compound; symmetry; functional; remark; energy of mixing from PtPd3Ni2Si3 and PtRu3Ni2Si3 in the Amm2 structure [meV/atom]
Ni2Ru2PdPtSi3; Amm2; PBE; doubtful: it includes the strain energy of another functional's geometry; 17.47